Calculations on monoclinic Nb2Se5 [C2/m] with r2SCAN yield a formation energy from the elements of -0.5 eV/atom.

With HSE06, we obtain for Nb2MoCo [P4/mmm] (+1.2% uniaxial strain along [001]) a N(E) within ~0.2 eV of EF of 0.499 states/eV per atom, a spin polarization around the Fermi energy of 48.11 %, a largest atomic spin magnetic moment of 1.891 μB, a strain energy Es of 2.089 meV atom⁻¹ and a uniaxial tensile stress (negative in compression) of 3.327 GPa.

With r2SCAN, we obtain for tetragonal B3N2P [I-4m2] an electron effective mass m* of 0.43 mₑ.

Calculations on orthorhombic La2Cu3Ge [Pmm2] with PBEsol yield a N(E) within ~0.2 eV of EF of 0.643 states/eV per atom, a VRH shear modulus G of 21.24 GPa, a VRH Young's modulus of 58.44 GPa, a direction-averaged ωp of 3.086 eV, a product of resistivity and electron mean free path, averaged over directions of 19.50 10⁻¹⁶ Ω m² and a Poisson's ratio νH in the Hill approximation of 0.376.

With GFN1-xTB (tight binding), we obtain for orthorhombic Ga5P4As [Imm2] a cell volume per atom of 23 Å³/atom.

With optPBE-vdW, we obtain for trigonal IrSF [P3m1] (at a pressure of 4 GPa) (remark: without LO-TO splitting) a highest optical phonon frequency at Γ of 462 cm-1.

In the lab, PbTe (Fm-3m) shows a smallest direct gap of 0.32 eV (rocksalt, 300 K). Calculations on B1 lead telluride with AM05 yield a theoretical lowest direct bandgap of 0.785 eV.

With PET-OMat-S (machine-learned potential), we obtain for orthorhombic CuAuIn [Imma] (remark: without LO-TO splitting) a highest optical phonon frequency at Γ of 209 cm-1.

Calculations on orthorhombic MoPt3 [Pmmn] ((100) plane strained biaxially by +1.6%) with HSE06 (remark: without LO-TO splitting) yield a highest optical phonon frequency at Γ of 195 cm-1.

Calculations on trigonal RbPbIrH6 [P3m1] (in the KPbIrH6 lattice) with r2SCAN yield a min. optical phonon freq. at Γ (imag. as negative) of 55.92 cm-1, an ε∞ (isotropic average) of 5.027, a long-wavelength refractive index n∞ averaged over polarisation directions of 2.242 and a ne − no of -0.478.

Calculations on K2Sb2STe2Se [P1] with r2SCAN yield a calculated density of 3.884 g cm⁻³, a mean nearest-neighbor separation of 2.790 Å, an a of 6.630 Å, a lattice parameter b of 6.769 Å, a c-axis length of 7.428 Å and a mean distance between the potassium site and the 5 closest atoms of 3.403 Å.

Calculations on Ti2TaSn [Fm-3m] with LAK yield a cell volume per atom of 18 Å³/atom.

With HSE06, we obtain for rhombohedral Ca2GaIO6 [R3] a theoretical lowest direct bandgap of 4.688 eV.

Calculations on monoclinic Fr2Ga2Sb2O [C2/m] with HSE06 yield a theoretical Eg of 0.8 eV.

With LDA, we obtain for AgAuCdSiS4 [I-4] a cell volume per atom of 21 Å³/atom.

Calculations on TiSiP2 [Pm] with PET-OMAD-S (machine-learned potential) yield a min. optical phonon freq. at Γ (imag. as negative) of 61.74 cm-1.

With optB88-vdW, we obtain for tetragonal CaZrCu2 [P4/mmm] (in the CaZrIr2 lattice) a N(E) within ~0.2 eV of EF of 0.850 states/eV per atom.

With HISS+SOC, we obtain for trigonal WMo2S5Te [P3m1] (biaxially strained by +1% in the (0001) plane, cell otherwise fixed) a theoretical Eg of 0.0 eV.

Calculations on triclinic RbScZnBr3Cl3 [P1] with HSE06 yield a max. Γ phonon freq. (computed cell) of 309.7 cm-1 and a formation energy referenced to the P312 phases of RbScZnBr6 and RbScZnCl6 of 0.629 meV atom⁻¹.

Calculations on BaCa2I4Br2 [C2] with PBEsol (remark: doubtful) yield an electron effective mass m* of 0.74 mₑ.

Calculations on rhombohedral strontium stannate (SrSnO3) [R-3c] with PBEsol (remark: without LO-TO splitting) yield a highest optical phonon frequency at Γ of 733 cm-1.

Calculations on LaTlSeTe [R3m] with MACE-MPA-0 (machine-learned potential) yield a cell volume per atom of 36 Å³/atom.

Calculations on tetragonal zircon BiVO4 [I41/amd] (+0.8% uniaxial strain along [100]) with HSE06 yield a min. optical phonon freq. at Γ (imag. as negative) of 35.13 cm-1.

With OFR2, we obtain for trigonal CaLa2Te3 [P-3m1] (sheared by +1.8% between the [0001] and [1-100] axes) a N(E) within ~0.2 eV of EF of 0.466 states/eV per atom, a strain energy Es of 1.450 meV atom⁻¹ and a shearing stress (τ) of 0.812 GPa.